Calculated properties

monoclinic silver ruthenium sulfide (Ag3RuS8) in P2/m
functional: derived from the RPA on formation and cohesion (on r²SCAN's orbitals)
RPA formation energy per S atom: -0.18 eV